| compound | symmetry | system | functional | remark | result |
|---|---|---|---|---|---|
| Cd₅InHg₂Zn₄S₁₂ | P3m1 | pair in the far arrangement | DFT-HSE06 | - | calculated width of the largest electronic gap close to EF 1.169 eV; calculated HOMO-LUMO energy gap ΔEHL 0.000 eV |
| Ba2CN2BrI | Cm | neutral I vacancy, 28-atom cell | evGW0@r²SCAN | - | calculated width of the largest electronic gap close to EF 2.637 eV; calculated HOMO-LUMO energy gap ΔEHL 1.984 eV |
| langasite-type Ba₃Ga₃Si₂NbO₁₄ | - | hydrogen substitutional on oxygen (site 1 of 3), H doping level: 7.14% | DFT-HSE06 | doubtful: the cells may be in different spin or electronic states, so their differences needn't come from the stated change | calculated width of the largest electronic gap close to EF 4.750 eV |
| RbCa₂Cl₅ | Immm | neutral missing chlorine atom (3-fold site), supercell size: 32 atoms | DFT-HSE06 | - | calculated width of the largest electronic gap close to EF 4.229 eV; calculated HOMO-LUMO energy gap ΔEHL 0.957 eV; total spin moment per cell 1 μB; largest on-site spin moment 0.052 μB |